Computed values

gaseous Ta(OH)3, name: trihydroxotantalum by CCSD(T)//ωB97X-D3(BJ) (remark: not checked against measurements) → IE_v 6.44 eV, IE_ad 6.36 eV
c-In2O3, Ta_In center, charge +2, on the In site with 6 O at 2.13 to 2.23 Å, atom: O with 1 Ta at 1.97 Å and 3 In at 2.25 to 2.37 Å, 2.0 Å from the defect by r2SCAN → ground-state Bader charge of O -1.27 e, change in O Bader charge relative to the perfect crystal 0.02 e
interstitial O in amorphous In-Ga-Zn oxide (In:Ga:Zn = 3:1:2), at a site where it rests at charge 0 as a peroxide ion, with O bonded to Ga at 1.92 Å, Zn at 1.98 Å, and O bonded to Ga at 2.02 Å, Ga at 2.09 Å, Fermi level at the conduction band minimum, against ½O2 by HSE06 (remark: a learned potential made the glass; not checked against measurements, and a related check on crystals missed; one site in one model) → formation energy in charge state 0 0.86 eV, formation energy in charge state -2 -0.28 eV
step from IrCl* + H* to Ir* + HCl* on the IrSi(011) slab terminated by silicon (axes chosen so that c > a > b) by rev-vdW-DF2 (remark: this method missed its lab check; only an estimate, as no saddle converged) → activation barrier from reactants adsorbed at infinite separation 1.65 eV
gas-phase protolysis Co(tmeda)Cl2 + HCOOH → Co(tmeda)(HCOO)Cl + HCl, tmeda: tetramethylethylenediamine by PW6B95-D3(BJ)//ωB97X-D3(BJ) (remark: the same calculation in ωB97M-V missed its lab check on transition metals' reaction enthalpies) → ΔHr(T = 298 K) 29.5 kJ mol⁻¹
interstitial O2 in amorphous In-Zn-O (In:Zn = 1:5), charge -2, as a peroxide ion, with O bonded to Zn at 1.93 Å, Zn at 2.25 Å, Zn at 2.30 Å, and O bonded to Zn at 2.13 Å, Zn at 2.20 Å, Zn at 2.24 Å by r2SCAN (remark: a learned potential made the glass) → d(O–O) 1.504 Å, highest harmonic frequency from a partial Hessian of the defect atoms only 828 cm-1, mean q_Bader of that O -0.74 e
gaseous SiCl(SH)⁺, doublet, cation of: chloro(sulfanyl)silicon by ωB97X-D3(BJ) → net Hirshfeld charge on the Si atom 0.61 e, net Hirshfeld charge on the Cl atom 0.12 e, total Hirshfeld charge of the mercapto group 0.27 e, Hirshfeld spin density on Si 0.67, Hirshfeld spin density on Cl 0.14, Hirshfeld spin population on the sulfanyl ligand 0.20
monoclinic Ga2O3, N_O-v_O complex, charge +2, spin 1/2, on the O site with 4 Ga at a mean 2.01 Å and the O site with 3 Ga at a mean 1.87 Å, about C1 symmetry, nucleus: Ga with 3 O at 1.84 to 1.87 Å and 1 N at 1.89 Å, 1.89 Å from the atom with the most spin by HSE06 (remark: the isotropic part lacks core polarization) → A_iso(⁶⁹Ga) -121 MHz, ⁶⁹Ga anisotropic hyperfine parameter b (A∥ = a + 2b) 3.01 MHz
vacuum-separated ZrO2 (001) slab containing 6 cation planes and constructed from the non-centrosymmetric orthorhombic structure (space group Pca2_1), polar axis c, 1×2 cell, with 2 × (OH⁻ added on the positive face and H⁺ added on the negative face), doped with 1 Al for Zr and 1 interstitial H per 53 Å² cell, dopants in the middle layers by r²SCAN+rVV10 (remark: not checked against measurements) → effective coordination number averaged over Al sites 5.8, mean distance from Al to its bonded neighbours 1.934 Å, average atoms-in-molecules (AIM) charge on aluminum 2.52 e, shortest interatomic distance between Al and H 2.26 Å, mean change in the vectors of bonds distant from the dopant sites 0.03 Å
Zr(BH4)4 in solid form, molecular crystal in the P-43m structure, primitive cell of 1 formula unit by rev-vdW-DF2 (remark: this method missed its lab check on differences between like compounds; the crystal has an imaginary mode; this functional's sublimation energies depend on the pseudopotentials) → static sublimation energy without vibrational contributions 64.9 kJ mol⁻¹, ΔH_sub(298 K) 60.7 kJ mol⁻¹, negative of the intermolecular lattice energy 66.9 kJ mol⁻¹, negative of the monomer deformation energy in the crystal (−E_def) -2.0 kJ mol⁻¹
HF-induced Si–Si bond breaking in water at a SiF2-Si edge position of the H-passivated Si10 cage mimicking Si(100), 3 additional explicit water molecules, 1 M etchant, associative mechanism by ωB97M-V/SMD//B3LYP-D4 (remark: this method missed its lab check) → free energy of the pre-reaction complex with respect to the isolated reactants at 25 °C 33.0 kJ mol⁻¹, free energy ΔG of the reaction intermediate referenced to infinitely separated reactants (adduct, 25 °C) 16.8 kJ mol⁻¹, ΔG(TS2) vs. separated reactants (Si–Si cleavage, 2 H transfers, 25 °C) 58.2 kJ mol⁻¹, ΔGPC relative to isolated reactants (T = 25 °C) -78.3 kJ mol⁻¹
perovskite SrHfO3 supercell of 8 formula units with 1 Hf replaced by Al and another 1 by Nb, lowest-energy configuration in the search, zero-stress geometry, symmetry P-1 by DD-PBE0 on r²SCAN+rVV10 geometries (remark: not checked against measurements) → theoretical band gap 4.94 eV
the gas-phase dissociation InH2(NH3)⁺ → InH(NH3) + H⁺ by ωB97M-V//ωB97X-D3(BJ) (remark: not checked against measurements) → ΔE_diss(0 K) 9.54 eV
Ti2AlC MAX phase in P63/mmc, r2SCAN structure by HSE06 → resistivity–mean free path product for transport along a, constant-λ approximation 12.5 ×10⁻¹⁶ Ω m², (ρ₀λ)_c, constant mean free path 54.5 ×10⁻¹⁶ Ω m², ρλ (constant λ, from direction-averaged σ) 16.8 ×10⁻¹⁶ Ω m²
Y–Ga co-doped polar o-phase Hf0.5Zr0.5O2 (Pca2_1) with Y on 6.25% and Ga on 6.25% of cation sites, compensated by vacancies on 3.12% of O sites, stress-free, single Hf14Zr14Y2Ga2O62 special quasirandom structure, collective polarization reversal through the nonpolar tetragonal intermediate by HSE06 on r²SCAN+rVV10 geometries (remark: the tetragonal structure is distorted) → theoretical band gap (at the transition state) 4.99 eV
quartz (SiO2) in P3221, Cu_i center, total magnetization (μB): 1 for q = +2, 0 for q = +1, metastable minimum for q = +1 by HISS (remark: such values missed their lab check) → vertical emission energy for radiative electron capture at charge state +2 5.61 eV, vertical photoionisation energy for electron release from charge state +1 8.32 eV, vertical luminescence energy for valence-band hole capture, initial defect charge +1 0.65 eV, vertical photoionization energy for hole emission from charge state +2 3.36 eV
reaction Ru(EtCp)(dmpd)* → Ru(EtCp)* + dmpd* on Ru(0001) precovered with 1.3 (EtCp) per nm², 1.59 nm² cell, dmpd: 2,4-dimethylpentadienyl by RPBE//rev-vdW-DF2 (remark: only an estimate, as no saddle converged) → apparent activation energy relative to the gas-phase reactant 3.51 eV
atomic H adsorbed on Si-terminated tetragonal MoSi2(112) precovered with 8.1 Cl per nm², 1.24 nm² cell by rev-vdW-DF2 (remark: the surface itself rearranges; the layer has a lower arrangement that the search missed; may include a further rebuilding of the surface) → sum of net atomic Bader charges over the adsorbate -0.35 e, adsorption-induced work function shift Δφ -0.04 eV, maximum harmonic vibrational wavenumber of the adsorbate 1724 cm-1
rock salt GaN with Ca on 16.7% of the cation sites and Hf on 16.7% of the cation sites, stress-free, one quasi-random Ga32Ca8Hf8N48 cell by r²SCAN+rVV10 (remark: this method missed its lab check) → total energy relative to the wurtzite structure 352.8 meV per formula unit
the gas-phase dissociative ionization e⁻ + Ir(EtCp)(CO) → Ir(CO) + EtCp⁺ + 2 e⁻ by ωB97M-V//ωB97X-D3(BJ) (remark: not checked against measurements; a ground state's spin is unsure) → thermodynamic threshold energy at 0 K 11.13 eV
cubic Dy2O3, Ti_Dy center, Wyckoff 8a site with 6 O neighbours, mean distance 2.28 Å, chemical potentials set to the elemental phases by rev-vdW-DF2 with HSE06 band edges (remark: the guest's 4f shell is frozen; not checked against measurements) → formation energy (EF = Eg/2) 0.70 eV, equilibrium charge state for a mid-gap Fermi level 1 e
SiC in P63mc, Pb substituting for Si at the (0001) stacking fault, (4,1) in Zhdanov notation,, polytype 4H, Zhdanov numbers along the outward normal of the Si face, net charge 0 by PBEsol on rescaled r²SCAN geometries (VASP) (remark: not checked against measurements) → segregation energy E_seg from a hexagonal site in the bulk to the site nearest the stacking-fault plane (negative values indicate attraction) 0.045 eV, ΔE_seg = E(lowest-energy site near fault) − E(bulk hexagonal site) -0.002 eV
cubic BN, P_N center, uncharged by PBEsol (partly with r²SCAN force constants) + T-matrix (remark: not checked against measurements) → frequency of resonant phonon scattering 12 THz
a single Ir adatom on Ir(111) under 1.5% of biaxial compression by transition-state theory on PBEsol with r²SCAN+rVV10's prefactor (remark: not checked against measurements) → surface-diffusion hop rate per path, lowest-barrier direction, 25 °C 4.4e+06 s⁻¹, surface-diffusion hop rate per path, lowest-barrier direction, 100 °C 5.9e+07 s⁻¹, surface-diffusion hop rate per path, lowest-barrier direction, 250 °C 1.2e+09 s⁻¹, surface-diffusion hop rate per path, lowest-barrier direction, 400 °C 6e+09 s⁻¹
gaseous GaMe(NH3), name: ammine(methyl)gallium by ωB97M-V//ωB97X-D3(BJ) (remark: not checked against measurements) → IE_v 7.00 eV, IE_ad 6.68 eV
wurtzite AlN in P63mc, interstitial Al, charge 0, spin 1/2, about Cs symmetry, nucleus: N with 4 Al at 1.87 to 1.89 Å, 1.89 Å from the atom with the most spin by DD-PBE0 on HSE06 geometries → ¹⁴N Fermi contact hyperfine constant 25.2 MHz, ¹⁴N anisotropic hyperfine constant b (A∥ = a + 2b) 1.93 MHz, ¹⁴N nuclear quadrupole coupling constant 0.46 MHz, net spin within the atom's Voronoi cell 0.050 electrons
gaseous Cd(OiPr)2 by PBE0-D3(BJ) → dipole moment 1.52 D, HOMO energy level -7.17 eV, theoretical HOMO-LUMO energy gap 6.13 eV, zero-point vibrational correction 510.4 kJ mol⁻¹, molar entropy under standard conditions of pressure, 298 K 470 J/(mol K), strongest infrared absorption peak, harmonic wavenumber 1193 cm-1
Ru adatom on freestanding h-BN monolayer with a B vacancy, biaxially stretched by 2% by r²SCAN+rVV10 (remark: not checked against measurements; leaving the opening costs more) → activation energy for penetration of the sheet from the site where it lands 1.58 eV
the gas-phase dissociation TiH2F → TiH2 + F by ωB97M-V//ωB97X-D3(BJ) (remark: not checked against measurements; an electronic state is unsure) → bond cleavage energy at 0 K 6.25 eV
NiSi in Pnma, P bound to the Ni vacancy, 5 Ni and 3 Si neighbouring P, after migration of one Si from its own sublattice to that of Ni, energy to create the vacancy included, P supplied by P2 gas, Ni removed to a pure Ni reservoir by r2SCAN (remark: not checked against measurements) → E_sol (no ZPE) 1.94 eV, heat of solution with zero-point correction 1.97 eV
pristine TiN(100), reaction MoCl5 → MoCl4* + Cl* at a full inhibitor layer of methanethiol (bound by MeSH → CH3S* + ½ H2; 6.2 per nm²), less one molecule per cell,, 1.78 nm² of surface per supercell by r²SCAN+rVV10 → d(Mo–Cl) of the reacting pair at the TS 3.27 Å, d(Cl–Ti) of the reacting pair at the TS 2.31 Å
InGaZnO4 in P2/m, H_i center, Ga and Zn ordered in rows, charge +1, C1 but nearly Cs symmetry, local vibrational mode: the 2nd highest of 3, a bend or wag of H across its bond to O by r2SCAN → harmonic isotopic shift on replacing ¹⁶O with ¹⁸O at a site 0.97 Å from the defect's H -2.5 cm-1